First-principles data

harmonic transition-state theory on rev-vdW-DF2 run on reaction Al(CH3)3* → Al(CH3)2* + CH3* on Al-terminated RuAl(100) precovered with 3.1 (Cp) per nm², slab area 1.61 × 10⁻¹⁴ cm² per cell (remark: this method missed its lab check on clean surfaces' barriers; an adsorbed state may be short-lived; the barrier may be far too high, as the path may not begin at the reactant's lowest pose) finished: log10 of the backward rate constant in s⁻¹ (300 °C, per site at unit coverages) = -1.3
rev-vdW-DF2 run on β-phase Si3N4 (0001) surface with areal densities of 6.0 NH2/nm² and 6.0 NH/nm², band of the symmetric N-H stretch of hydrogen-bonded NH2 bonded to Hf and Si (one mode per cell) at the reacting site after the step N-HfCl3* + N2H4 → N-HfCl2(NHNH2)* + HCl (earlier: HfCl4 binds at N-H and loses Cl as HCl), computational cell 1.5 nm² in area (remark: not checked against measurements; the product may have lower forms) finished: infrared intensity (per cell, field normal to the surface) = 11 km/mol
RPBE//rev-vdW-DF2 run on the reaction IrCp(CO)* → Ir(Cp)* + CO* on Ir(100) (remark: this method puts whole depositions too far uphill; an adsorbate's ring lies on the surface, and has nearly left its metal) finished: reaction energy (each species adsorbed separately) = -0.95 eV
r²SCAN run on amorphous InGaZnO4, In atom (bonded to 5 O; 3.84 Å from the defect) at an O vacancy with one H 2.3 Å away (charge -1; as H on metal; the missing O was bonded to 1 In and 2 Ga; the metals nearest to the vacant site are Ga at 1.5 Å, Zn at 1.6 Å, Zn at 2.3 Å, Ga at 2.5 Å and Ga at 3.0 Å) (remark: such values missed their lab check, which had only other elements; a learned potential made the glass; metals trap two of the electrons, and in HSE06 such forms are almost never as stable as charge +1; the sign means little, as η is near 1) finished: quadrupole coupling C_Q of ¹¹⁵In = -131 MHz, field-gradient asymmetry η = 0.93
PBEsol ΔSCF on r2SCAN+rVV10 geometries run on bare Mo(110), Al atom (in C2H6Al; bonded to 2 C, and to 3 Mo of the surface) of the adsorbed product of the step AlHMe2 → AlMe2* + H*, coverage 0.89 per nm² (remark: its lab check passed, but had no case like this; its calibration, in a metal, may not carry over; the product may have lower forms) finished: core-level Al 2p3/2 binding energy (from the Fermi level, calibrated to one measured line) = 72.30 eV
harmonic transition-state theory on r2SCAN+rVV10//rev-vdW-DF2 run on the reaction cyclo[CH2CH2CH2CH2CH]* → cyclo[CH2CH2CH2CHCH]* + H* on Al/Cu-terminated η2-CuAl(001) (axes b < c < a) (remark: the same calculation in rev-vdW-DF2 missed its lab check on barriers) finished: log10 of the forward rate constant in s⁻¹ (200 °C) = 1.5, log10 of the forward rate constant in s⁻¹ (300 °C) = 3.5, log10 of the forward rate constant in s⁻¹ (400 °C) = 5.0, log10 of the backward rate constant in s⁻¹ (300 °C, per site at unit coverages) = 5.3
rev-vdW-DF2//r2SCAN+rVV10 run on ZnF2(110) plus one ZnF2 unit, ligand transfer F* + BCl3 → Cl* + BFCl2, which hands Cl to the added Zn atom (originally bonded to 5 F), periodic surface cell, 1.65 nm² in area (remark: not checked against measurements; the product has a lower form) finished: reaction energy (from the separated reactants to the separated products) = -0.77 eV, desorption energy of the gaseous product = 0.59 eV
TASK run on an O vacancy with added N near the interface of amorphous SiO2 on amorphous InGaZnO4, 6.3 Å into the amorphous InGaZnO4 from interface 2 (remark: one site in one model; includes a wider rearrangement of the stack; an unsure charge correction; the same calculation in HSE06 missed its lab check) finished: transition level above valence band of amorphous InGaZnO4 (+3/+2) = 1.22 eV
PBEsol ΔSCF on r2SCAN+rVV10 geometries run on amorphous SiO2 surface at a coverage of 4.1 F atoms per nm², N atom (bonded to 2 H and C, and to Si of the surface) of intact adsorbed BuNH2, at a coverage of 0.69/nm² (remark: its lab check passed, but had no case like this; one small patch, and a learned potential made the glass; the surface is metastable, as it has a lower form) finished: core-level N 1s binding energy (from the vacuum level of the adsorbate-free surface, calibrated to one measured line) = 407.23 eV
optB86b-vdW run on a 5-layer stack of WSe2 in AbA BaB AcA CbC BcB stacking, sites lettered from the bottom, anions in capitals (remark: not checked against measurements; sensitive to the choice of valence shells) finished: interlayer binding energy (per interface) = 25.13 meV/Å²
LDA run on monoclinic (P21/c) HfO2 with Se on 1.56% of the anion sites, stress-free, Hf32O63Se cell finished: mean static permittivity (at fixed strain) = 18.3, lowest principal static permittivity (at fixed strain) = 14.9, middle principal static permittivity (at fixed strain) = 18.9, highest principal static permittivity (at fixed strain) = 21.1
r²SCAN run on carbon [#227], O_C at the 60° perfect dislocation, Burgers vector 1/2⟨110⟩, line along ⟨110⟩, glide plane (111), core structure: glide set, with a 5/7 ring and its core atoms paired along the line, one defect per 10.1 Å of line (remark: this method missed its lab check in Si) finished: binding energy to the dislocation (positive if they attract, Fermi level 0.06 eV above the valence band) = 4.05 eV, binding energy to the dislocation (positive if they attract, Fermi level 3.38 eV above the valence band) = 5.16 eV
LC-ωPBE-D3(BJ)/SMD//B3LYP-D4 run on aqueous-phase scission of the silicon–oxygen bond in Si(OH)F2-OSi(OH)3 (a molecular model for SiO2) by the H2F3⁻ ion, plus 3 explicit H2O, etchant conc. 1 M, proceeding associatively (remark: this method missed its lab check) finished: Gibbs energy of the reactant complex relative to the separated reactants (25 °C) = -1.2 kJ/mol, Gibbs energy of the first transition state relative to the separated reactants (Si-F forms, 25 °C) = 21.8 kJ/mol, Gibbs energy of the first intermediate relative to the separated reactants (adduct, 25 °C) = -2.2 kJ/mol, Gibbs energy of the second transition state relative to the separated reactants (H transfer, 25 °C) = 5.8 kJ/mol, Gibbs energy of the second intermediate relative to the separated reactants (adduct, 25 °C) = -7.9 kJ/mol, Gibbs energy of the third transition state relative to the separated reactants (Si-F forms and H transfer, 25 °C) = 22.6 kJ/mol
LDA run on lanthanum-doped ZrO2 in the polar Pca2_1 phase, La on 6.25% of cation sites with compensating V_O on 1.56% of O sites, biaxially strained (-1%) (001) film, single Zr30La2O63 SQS, coherent polarization reversal, O-crossing path through Pbcm (cation planes traversed) (remark: the same calculation in r2SCAN+rVV10 missed its lab check; real films switch at far lower fields) finished: intrinsic coercive field from the path's steepest slope (forward) = 15.9 MV/cm, intrinsic coercive field from the path's steepest slope (backward) = 14.9 MV/cm
LAK with a full core hole on r2SCAN geometries run on amorphous In-Ga oxide (In:Ga = 2:1), O atom (of those within 4 Å) whose 1s level changes most at an O vacancy (charge +2) (remark: such values missed their lab check; a learned potential made the glass; some sites aren't minima in HSE06; some sites include a lasting rearrangement of the glass) finished: scatter (1σ) of the centroid of the O K-edge absorption (over 35 sites) = 0.27 eV, centroid of the O K-edge absorption (over 528 to 548 eV, with 1 eV broadening, calibrated to ZnO's measured peak, mean over the 11 sites where it's bonded to 2 In and 1 Ga) = 538.45 eV, centroid of the O K-edge absorption (over 528 to 548 eV, with 1 eV broadening, calibrated to ZnO's measured peak, mean over the 7 sites where it's bonded to 2 In and 2 Ga) = 538.67 eV, centroid of the O K-edge absorption (over 528 to 548 eV, with 1 eV broadening, calibrated to ZnO's measured peak, mean over the 5 sites where it's bonded to 3 In) = 538.25 eV, centroid of the O K-edge absorption (over 528 to 548 eV, with 1 eV broadening, calibrated to ZnO's measured peak, mean over the 6 sites where it's bonded to 3 In and 1 Ga) = 538.29 eV, centroid of the O K-edge absorption (over 528 to 548 eV, with 1 eV broadening, calibrated to ZnO's measured peak, mean over the 4 sites where it's bonded to 1 In and 2 Ga) = 538.77 eV
one-shot HSE06 on r2SCAN+rVV10 orbitals and geometries run on free-standing (101) slab of tetragonal (P42/nmc) ZrO2 with 6 cation layers, indexed on a 3.6 × 3.6 × 5.2 Å cell, bare, doped with 1 N for O and 1 F for O per 45 Å² cell, dopants in the second cation layer (remark: not checked against measurements) finished: solution energy (taking up HF and NH3 and giving off H2O) = 1.479 eV per N